Q: What does LDA on r2SCAN+rVV10 geometries give for a free-standing (001) film of 6 cation layers cut from monoclinic (P21/c) ZrO2 (2×1 cell, bare, doped with 1 Y for Zr and 1 interstitial H per 54 Å² cell, dopants in the outermost cation layer) (remark: the same calculation in r2SCAN+rVV10 missed its lab check)?
A: The ΔE_seg of Y from the middle of the slab (favorable if < 0) is -1.258 eV per Y.

Task: estimate the LDA on r2SCAN+rVV10 geometries result for a free-standing (100) film of 6 cation layers cut from polar orthorhombic (Pca21) HfO2 (polar axis c, 1×2 cell, bare, doped with 1 Y for Hf and 1 interstitial H per 51 Å² cell, dopants in the outermost cation layer) (remark: the same calculation in r2SCAN+rVV10 missed its lab check; the doped film is only metastable; the doped film is only metastable with the dopants in the middle).
Answer: ΔE_seg of Y from the middle of the slab (favorable if < 0) -1.681 eV per Y